vdW-DF2 predicts that rock-salt ZrN has a density of states N(E) averaged over approximately EF ± 0.4 eV of 0.336 states/eV per atom. DFT-PBE predicts that ordered In0.2Ga0.6Al0.2As (space group Cm, No. 8) has a cell length a of 7.140 Å, a unit cell dimension b of 4.125 Å and a unit-cell parameter c of 17.02 Å.